{"compound": "tetragonal HfFeRhIn", "space_group": "P-42m", "method": "r2SCAN", "volume [Å³ per atom]": 15.7}
{"compound": "cubic HfCo5", "space_group": "F-43m", "method": "r2SCAN", "energy of formation [eV per atom]": -0.15}
{"compound": "In6NSb5", "space_group": "Pmm2", "method": "PET-OMAD-S (machine-learned potential)", "remark": "without LO-TO splitting", "top optical phonon [cm⁻¹]": 484}
{"compound": "cubic ZnAg7", "space_group": "Fm-3m", "method": "SevenNet-0 (machine-learned potential)", "longitudinal speed of sound in a polycrystal [km/s]": 3.329, "transverse speed of sound in a polycrystal [km/s]": 1.227, "elastic Debye temperature [K]": 159.2}
{"compound": "monoclinic CoCu5", "space_group": "C2/m", "method": "PBEsol", "theoretical band gap [eV]": 0.00}
{"compound": "CsRbHgTe", "space_group": "P-43m", "method": "PBEsol+D3(BJ)", "remark": "doubtful: it includes the strain energy of another functional's geometry", "energy relative to the F-43m order [meV/atom]": -8.002}
{"compound": "tetragonal Sc2Ti2BiSb", "space_group": "I4mm", "method": "SevenNet-0 (machine-learned potential)", "bulk modulus [GPa]": 82}
{"compound": "tetragonal Nb2Ru", "space_group": "I4/mmm", "method": "r2SCAN+rVV10", "reflectance at 589 nm [%]": 59.73, "refractive index at 589 nm": 4.484, "extinction coefficient at 589 nm": 3.803, "refractive index at 193 nm": 1.064, "extinction coefficient at 193 nm": 2.928}
{"compound": "double perovskite LiLa2NbO6", "system": "+1% uniaxial strain along [001], other dimensions held", "method": "PBEsol", "mean electron mass [electron masses]": 2.08}
{"compound": "rhombohedral Sr2CoGe", "space_group": "R3m", "system": "-1% uniaxial strain along [0001]", "method": "PBEsol+SOC", "density of states within about 0.2 eV of the Fermi level [states/eV per atom]": 1.035, "energy relative to the unstrained cell [meV/atom]": 0.365, "uniaxial stress, positive in tension [GPa]": -0.377}
{"compound": "trigonal MoSnPt3Se10", "space_group": "P3m1", "method": "r2SCAN", "density of states within about 0.4 eV of the Fermi level [states/eV per atom]": 0.240}
{"compound": "monoclinic Rb2AuCuSe2", "space_group": "C2/m", "method": "PBEsol+U", "theoretical smallest direct gap [eV]": 1.826}